- W/o-ZrO2/W stack in short circuit ((001)-oriented Pca2_1 film, (110)-oriented metal), 8 cation planes thick, bcc W strained to fit the film, abrupt single-domain model, polarization counted from cubic fluorite, with 1 O added for each outermost cation at its top interface, at the top electrode: RPBE on r²SCAN+rVV10 geometries (remark: the same calculation in r2SCAN+rVV10 missed its lab check; includes any change in the interface's bonding) switching-induced shift of the electron injection barrier (P away from minus toward the electrode) 0.52 eV
- shorted thin-film capacitor of wurtzite-structured ZnO(0001) with Zr-terminated ZrN(111) as top and bottom electrodes, 8 cation planes thick, rock-salt ZrN strained to fit the film, single domain: r²SCAN+rVV10 (remark: this method missed its lab check; an interface reacted; sensitive to the k-mesh; a band edge is near the Fermi level in r2SCAN+rVV10, so carriers may spill into the film; includes any change in the interface's bonding) switching-induced shift of the electron injection barrier (P away from minus toward the electrode) 0.04 eV, effective screening length of the electrodes 0.002 Å
- Mo/o-Hf0.5Zr0.5O2/Mo stack in short circuit ((001)-oriented Pca2_1 film, (110)-oriented metal), 8 cation planes thick, ordered alloy, bcc Mo strained to fit the film, abrupt single-domain model, polarization counted from cubic fluorite, with 1/6 O added for each outermost cation at its top interface, at the bottom electrode: TASK on r²SCAN+rVV10 geometries (remark: the same calculation in r2SCAN+rVV10 missed its lab check; includes any change in the interface's bonding) switching-induced shift of the electron injection barrier (P away from minus toward the electrode) -0.03 eV
- t-PbZr0.5Ti0.5O3(001) (space group P4mm) between TiN(001) electrodes in short circuit, 17 cation planes thick, ending in PbO, ordered alloy, rock-salt TiN strained to fit the film, abrupt single-domain model: PBEsol on r²SCAN+rVV10 geometries (remark: the same calculation in r2SCAN+rVV10 missed its lab check; the electrode is strained by up to 5.5%; sensitive to spin; a band edge is near the Fermi level in r2SCAN+rVV10, so carriers may spill into the film; electrons in the film probably pin an interface's barrier; includes any change in the interface's bonding) switching-induced shift of the electron injection barrier (P away from minus toward the electrode) -0.43 eV
- a shorted capacitor of wurtzite Al0.67Sc0.33N (0001) between Mo(110) electrodes, 8 cation planes thick, ordered alloy with zigzag chains of the rarer cation, bcc Mo strained to fit the film, abrupt single-domain model, with 1/3 N removed and 1/3 O added for each outermost cation at its top interface, at the bottom electrode: PBEsol with a finer k-mesh on r²SCAN+rVV10 geometries (remark: the same calculation in r2SCAN+rVV10 missed its lab check; includes any change in the interface's bonding) switching-induced shift of the electron injection barrier (P away from minus toward the electrode) -0.38 eV
- short-circuited MoN(0001)/ZrO2(001)/MoN(0001) capacitor with a polar Pca2_1 film and N-terminated electrodes, 8 cation planes thick, NiAs-type MoN strained to fit the film, abrupt single-domain model, polarization counted from cubic fluorite: PBEsol with a finer k-mesh on r²SCAN+rVV10 geometries (remark: the same calculation in r2SCAN+rVV10 missed its lab check; the electrode is strained by up to 7.6%; an electrode reconstructed; includes any change in the interface's bonding) switching-induced shift of the electron injection barrier (P away from minus toward the electrode) -1.64 eV
- short-circuited MoN(0001)/HfO2(001)/MoN(0001) capacitor with a polar Pca2_1 film and Mo-terminated electrodes, 8 cation planes thick, NiAs-type MoN strained to fit the film, abrupt single-domain model, polarization counted from cubic fluorite: spin-polarized r²SCAN+rVV10 on geometries relaxed without spin (remark: the same calculation in r2SCAN+rVV10 missed its lab check; the electrode is strained by up to 5.7%; includes any change in the interface's bonding) switching-induced shift of the electron injection barrier (P away from minus toward the electrode) -0.66 eV
- short-circuited TiN(111)/Hf0.5Zr0.5O2(001)/TiN(111) capacitor with a polar Pca2_1 film and Ti-terminated electrodes, 8 cation planes thick, ordered alloy, rock-salt TiN strained to fit the film, single domain, polarization counted from cubic fluorite, with Ge in place of all the outermost cations at its top interface, at the bottom electrode: PBEsol with a finer k-mesh on r²SCAN+rVV10 geometries (remark: the same calculation in r2SCAN+rVV10 missed its lab check; an interface reacted; includes any change in the interface's bonding) switching-induced shift of the electron injection barrier (P away from minus toward the electrode) 0.47 eV
- Mo/o-ZrO2/Mo stack in short circuit ((001)-oriented Pca2_1 film, (110)-oriented metal), 8 cation planes thick, bcc Mo strained to fit the film, abrupt single-domain model, polarization counted from cubic fluorite, with 1/2 O removed and 1/2 F added for each outermost cation at its top interface, at the top electrode: PBEsol with a finer k-mesh on r²SCAN+rVV10 geometries (remark: the same calculation in r2SCAN+rVV10 missed its lab check; includes any change in the interface's bonding) switching-induced shift of the electron injection barrier (P away from minus toward the electrode) -0.20 eV
- shorted capacitor of polar (Pca21) Hf0.5Zr0.5O2 (001) on Ti-ended TiN(111) and under Ta(110), 8 cation planes thick, ordered alloy, rock-salt TiN and bcc Ta strained to fit the film, abrupt single-domain model, polarization counted from cubic fluorite, at the bottom electrode: PBEsol on r²SCAN+rVV10 geometries (remark: the same calculation in r2SCAN+rVV10 missed its lab check; includes any change in the interface's bonding) switching-induced shift of the electron injection barrier (P away from minus toward the electrode) 0.49 eV
- short-circuited RuO2(100)/Hf0.5Zr0.5O2(001)/RuO2(100) capacitor with a polar Pca2_1 film and O-terminated electrodes, 8 cation planes thick, ordered alloy, rutile RuO2 strained to fit the film, abrupt single-domain model, polarization counted from cubic fluorite, with 1/2 O removed and 1/2 F added for each outermost cation at its top interface, at the top electrode: PBEsol with a finer k-mesh on r²SCAN+rVV10 geometries (remark: the same calculation in r2SCAN+rVV10 missed its lab check; an electrode reconstructed; sensitive to spin; includes any change in the interface's bonding) switching-induced shift of the electron injection barrier (P away from minus toward the electrode) 0.83 eV
- shorted thin-film capacitor of wurtzite-structured Al0.67Sc0.33N(0001) with Ti-terminated TiN(111) as top and bottom electrodes, 8 cation planes thick, ordered alloy with zigzag chains of the rarer cation, rock-salt TiN strained to fit the film, abrupt single-domain model, with Mo in place of the metal of the electrode's first plane at its top interface, at the bottom electrode: spin-polarized r²SCAN+rVV10 on geometries relaxed without spin (remark: the same calculation in r2SCAN+rVV10 missed its lab check; the electrode is strained by up to 5.6%; an electrode reconstructed; includes any change in the interface's bonding) switching-induced shift of the electron injection barrier (P away from minus toward the electrode) -1.02 eV